DFT results

Formula, Space group, Functional, Static refractive index n(0), Clamped-ion dielectric permittivity ε(∞), Refractive index at 589 nm, Zero-frequency electronic birefringence Δn(0), Birefringence at 589 nm, Abbe's number, observed
MgCoSi2O6, "C2/c, no. 15", r2SCAN+U shifted to the HSE06 gap, 1.68, 2.81, 1.69, 0.011, 0.010, 61, -
K2MgSi3O8, "P1, no. 1", r2SCAN shifted to the HSE06 gap, 1.53, 2.33, 1.54, 0.007, 0.007, 74, "K2MgSi3O8 (hexagonal): refractive index = 1.53 (at 589 nm, in the basal plane)"